DFT results

At the GGA-PBEsol level, a neutral Ni-on-Sn antisite in UNi4Sn (space group F-43m) (24-atom cell) (remark: doubtful) shows a net spin magnetization integrated over the cell of 0.002 μ_B. According to MS0, a MgZn2S2Te(010) slab (space group Imm2, No. 44) (10.2 Å slab) has a conduction band minimum below the vacuum level of 3.53 eV. At the DFT-LDA level, an In atom occupying a Mg lattice site in MgTi3C (space group Pm-3m, No. 221) (on 1 of 8 sublattice sites) (remark: doubtful: it includes the strain energy of another functional's geometry) shows a substitution energy of -1.60 eV. At the r²SCAN level, a Fe8Co2Si(100) slab (space group C2/m, No. 12) (6.9 Å slab) shows a density of electronic states g(E) within roughly 0.2 eV on either side of the Fermi level of 0.628 states/eV per atom, a spin polarisation near the Fermi level of -42.29 % and a maximum spin magnetic moment on a single atom of 2.929 μ_B. At the N12 level, a Sb atom occupying a Ge lattice site (site 4 of 7) in Ge13C (space group I-4m2, No. 119) (on 1 of 26 sublattice sites) shows a density of electronic states g(E) within roughly 0.4 eV on either side of the Fermi level of 0.163 states/eV per atom. At the r²SCAN level, Fe3Co4NiB4 (space group Amm2, No. 38) shows a unit-cell edge length a of 7.038 Å, a lattice parameter b of 4.158 Å and a c-axis length of 7.226 Å. According to MACE-MPA-0 (machine-learned potential), the (11-20) surface of LaYP2 (space group R-3m) (10.2 Å film) has an E_surf of 1.30 J/m². At the GGA-PBEsol level, a Bi atom occupying a P lattice site in Ca5SbP2 (space group Fmmm, No. 69) (on 1 of 8 sublattice sites) shows a density of electronic states g(E) within roughly 0.4 eV on either side of the Fermi level of 0.293 states/eV per atom.